Simulation summary

r2SCAN+rVV10 run on K3Be2F7 [C2] finished: net magnetic moment = 0.0 μB per atom
DFT (r2SCAN) run on GeSnYb [Cmcm, no. 63] finished: net magnetic moment = 0.0 μB per atom
DFT (r2SCAN) run on Mn5Si3-type Mo5Si3 finished: net magnetic moment = 0.0 μB per atom
DFT (r2SCAN) run on Bi2Rh [Pa-3, no. 205] finished: net magnetic moment = 0.0 μB per atom
DFT (r2SCAN) run on AsHMgNi [P-6m2, no. 187] finished: net magnetic moment = 0.0 μB per atom
HSE06+D3 run on La3GeI5 [P21/m] finished: net magnetic moment = 0.0 μB per atom
DFT (r2SCAN) run on H4K4PdTe [P4/mmm, no. 123] finished: net magnetic moment = 0.0 μB per atom
r2SCAN+rVV10 run on CaNSr [R3m, no. 160] finished: net magnetic moment = 0.0 μB per atom